Q: What does r2SCAN give for double perovskite Ca$_{2}$AlNbO$_{6}$?
A: The mean atoms-in-molecules (AIM) charge on Ca is 1.60 e, the mean atoms-in-molecules (AIM) charge on Al is 2.60 e, the mean atoms-in-molecules (AIM) charge on Nb is 2.85 e and the mean atoms-in-molecules (AIM) charge on O is -1.44 e.

Task: estimate the r2SCAN+U result for K$_{4}$U$_{3}$O$_{10}$ [Cmmm].
Answer: enthalpy of formation -3.01 eV atom⁻¹

Task: estimate the r2SCAN result for Sc$_{6}$SnSi$_{2}$ [Immm].
Answer: maximum integrated spin magnetization within an atomic sphere 0.37 μ_B

Task: estimate the r2SCAN result for ZrPdSi$_{3}$ [P2/m].
Answer: ρλ figure of merit along the worst transport axis 44.9 ×10⁻¹⁶ Ω m²

Q: What does r2SCAN give for NdRhIn$_{5}$ [P4/mmm]?
A: The imaginary part of the interband dielectric function at 3 eV is 13 and the imaginary part of the interband dielectric function at 5 eV is 6.7.

Task: estimate the r2SCAN+rVV10 result for BiPtTe [P2$_{1}$/m].
Answer: average volume per atom 25.9 Å³ per atom

Q: What does r2SCAN+rVV10 give for K$_{2}$SrNpS$_{4}$ [P2/m]?
A: The d$_{NN}$(Np–S) is 2.68 Å, the d$_{NN}$(Sr–S) is 2.95 Å and the d$_{NN}$(K–S) is 3.12 Å.

Q: What does r2SCAN shifted to the HSE06 gap give for Ba$_{2}$ScTaS$_{6}$ [R$\bar{3}$m]?
A: The ordinary refractive index at 589 nm is 3.72 and the refractive index n$_{c}$ at 589 nm is 3.65.

Q: What does r2SCAN give for LiAgAl$_{2}$Se$_{4}$ [I$\bar{4}$]?
A: The electron effective mass for density of states calculations is 0.22 m₀, the effective conduction band density of states (300 K) is 2.5e+18 cm⁻³, the gap to the next-higher conduction band is 0.51 eV, the hole eff. mass is 2.1 m₀, the hole density-of-states effective mass is 5.0 m₀ and the valence band effective density of states N$_{v}$ at 300 K is 2.8e+20 cm⁻³.

Q: What does r2SCAN shifted to the HSE06 gap give for Ba$_{7}$EuIr$_{2}$O$_{12}$ [R32]?
A: The ordinary refractive index at 589 nm is 2.01 and the refractive index n$_{c}$ at 589 nm is 0.54.

Task: estimate the r2SCAN+U result for K$_{2}$BaMnV$_{2}$O$_{8}$ [P$\bar{3}$m1].
Answer: mean combined spin moment of each Mn atom and the polarization it induces 5 μ_B

Task: estimate the r2SCAN result for HfNbAl$_{4}$ [F$\bar{4}$3m].
Answer: density of states at the Fermi level with spin-orbit coupling 0.33 per eV per atom and E$_{coh}$ with spin-orbit coupling 4.89 eV atom⁻¹

Task: estimate the r2SCAN result for NiCu$_{6}$Ga [I4/mmm].
Answer: number of electrons in occupied 3d states per Ni atom 9.0, barycentre of the filled part of the Ni 3d band referenced to the Fermi energy -1.68 eV, number of electrons in occupied 3d states per Cu atom 9.8, barycentre of the filled part of the Cu 3d band referenced to the Fermi energy -3.08 eV, number of electrons in occupied 4s states per Ga atom 1.3 and barycentre of the filled part of the Ga 4s band referenced to the Fermi energy -7.33 eV

Task: estimate the r2SCAN result for Rh$_{2}$Ge [Fm$\bar{3}$m].
Answer: optical absorption per unit volume of a small spherical particle in water between 400 and 700 nm 26 μm²/μm³ and optical absorption per unit volume of a small spherical particle in water between 700 and 1350 nm 5.1 μm²/μm³

Q: What does r2SCAN+rVV10 give for NaInGeS4 [Cmcm]?
A: The number of electrons in occupied 5s states per In atom is 0.9, the band center ε_5s − E$_{VBM}$ of occupied In states is -6.19 eV, the number of electrons in occupied 5p states per In atom is 1.5, the number of electrons in occupied 4s states per Ge atom is 1.2, the band center ε_4s − E$_{VBM}$ of occupied Ge states is -9.87 eV and the number of electrons in occupied 4p states per Ge atom is 2.1.

Q: What does r2SCAN give for LaAl [Pbcm]?
A: The optical absorption per unit volume of a small spherical particle in water between 400 and 700 nm is 14 μm²/μm³ and the optical absorption per unit volume of a small spherical particle in water between 700 and 1350 nm is 4.0 μm²/μm³.